r2SCAN gives interstitial O near the interface of SiO2 on GaN(1-100) (0.7 Å into the amorphous SiO2 from interface 1, bonded to 2 Ga + 1 Si at charge +2, bonded to 1 Ga + 1 Si at charge -2) (remark: one site in one model; includes a wider rearrangement of the stack; the defect moves or rebonds away from this site; the same calculation in HSE06 missed its lab check) a transition level above valence band of GaN (+2/+1) of 0.42 eV and a transition level above valence band of GaN (+1/0) of 0.55 eV.